O vacancy with 2 N in place of 2 O beside it near the interface of orthorhombic HfO2(100) on amorphous SiO2, d = 0.7 Å from interface 1, in the o-HfO$_2$ region | HISS (remark: one site in one model; the defect moves or rebonds away from this site; includes a wider rearrangement of the stack; the same calculation in HSE06 missed its lab check) | Fermi energy, from the orthorhombic HfO$_2$ VBM, at which charge states 0 and -2 are equally stable 6.24 eV